Calculated properties

* SiO2 on the Si3N4 substrate, Si atom (bonded to 3 N at 1.75 to 1.79 Å and 1 Si at 2.42 Å; 1.5 Å from the defect's centre; 0.5 Å into the amorphous Si3N4 from the interface) at an O vacancy (charge -1; spin moment 1 μB; 0.3 Å into the amorphous Si3N4 from the interface) in a stack: PBEsol ΔSCF on HSE06 geometries (remark: atoms' shifts narrowly missed their lab check; one small model of the interface; the carrier is trapped on other atoms nearby; the frozen core made Si's shifts 12% too large in test molecules) Si 2p initial-state shift with respect to the average binding energy in the interior of the amorphous Si3N4 without the defect -0.33 eV, final-state contribution to the Si 2p core-level shift relative to the mean line inside defect-free amorphous Si3N4 -0.18 eV